PET-OMat-S (machine-learned potential) gives rhombohedral Ga5N2PAs2 (No. 160) (biaxially strained by -0.8% in the (0001) plane) an E_strained − E_unstrained of 1.160 meV atom⁻¹ and a ⟨σ_∥⟩ (tension positive) of -1.308 GPa.